rock-salt BaO with 1 Mg for Ba in 16 formula units, stress-free; HSE06 on r2SCAN+rVV10 geometries (remark: not checked against measurements); energy relative to 0.937 rock-salt BaO + 0.063 rock-salt MgO 96.1 meV per formula unit